First-principles data

[r²SCANh] rocksalt CdS [Fm-3m]: magnetic moment = 0.00 μB/atom
[r²SCAN] Pt2CuB [P63/mmc], (10-10) surface: work function = 5.31 eV
[r²SCAN] La2BeB7 [Pmc21]: bulk modulus = 144 GPa
[r²SCAN, against HSE06's band edges] LiNbO3-type ZnTiO3 [R3c], H at an interstitial site: defect's donor level, below the conduction-band bottom = 0.78 eV, defect's acceptor level, above the valence-band top = 3.98 eV, defect's deepest level, from the nearer band edge = 0.78 eV, formation energy of interstitial H⁺ at the valence-band top, from H2 gas = -1.79 eV